Q: What does r²SCAN+D3(BJ)-ATM give for a neutral In vacancy in CuAgIn2S4 [P-4m2] (32-atom cell, from the pure elements)?
A: The E_f is 3.91 eV.

Q: What does PBE give for neutral hydrogen at an interstitial site in WMoSe4 [P-3m1, trigonal] (vs. pure elements, 36 atoms/cell) (remark: doubtful: it includes the strain energy of another functional's geometry)?
A: The E_f is 1.24 eV.

Task: estimate the PBE result for neutral carbon at an interstitial site in TiNbMo2 [C2/m, monoclinic] (vs. pure elements, 32 atoms/cell).
Answer: E_f -0.25 eV

Task: estimate the MACE-MPA-0 (machine-learned potential) result for neutral interstitial nitrogen in Sc4AlN5 [C2/m, monoclinic] (vs. pure elements, 30 atoms/cell).
Answer: E_f 3.06 eV

Q: What does PBEsol give for a neutral fluorine vacancy defect (site 1 of 3) in MgZn3F8 [Immm, orthorhombic] (vs. pure elements, 36 atoms/cell) (remark: doubtful)?
A: The E_f is 5.65 eV.

Q: What does WC give for a neutral arsenic vacancy defect (5-fold site) in TaAs2 [C2/m, monoclinic] ((010) biaxial strain ε = -0.8%, 36-atom cell, As-rich limit) (remark: doubtful: it includes the strain energy of another functional's geometry)?
A: The E_f is 3.11 eV.

Task: estimate the PBE result for a neutral carbon-on-silicon antisite in SiC [Imm2, orthorhombic] ((110) biaxial strain ε = +2.25%, 32-atom cell, Si-rich limit).
Answer: E_f 4.36 eV

Task: estimate the PET-OMAD-S (machine-learned potential) result for a neutral zinc-on-beryllium antisite in BeZn3S4 [R3m, rhombohedral] (vs. pure elements, 32 atoms/cell).
Answer: E_f 0.28 eV

Task: estimate the PBE result for a neutral magnesium vacancy defect in MgO [R-3m, rhombohedral] ((111) biaxial strain ε = -2.4%, 32-atom cell, Mg-rich limit).
Answer: E_f 8.13 eV

Task: estimate the PBEsol result for a neutral aluminum vacancy defect in rhombohedral perovskite LaAlO3 (vs. pure elements, 40 atoms/cell).
Answer: E_f 12.45 eV

Task: estimate the LDA result for neutral hydrogen at an interstitial site in Mg2MnB6 [C2/m, monoclinic] (vs. pure elements, 27 atoms/cell) (remark: doubtful: it includes the strain energy of another functional's geometry).
Answer: E_f 0.68 eV

Q: What does PBEsol give for neutral interstitial oxygen in BaSrTi2O6 [I4mm, tetragonal] (vs. pure elements, 30 atoms/cell)?
A: The E_f is 1.66 eV.